Calculated properties

Compound; Symmetry; Method; Theoretical band gap [eV]
tetragonal Al2AsP; P-4m2, #115; DFT (LDA); 1.09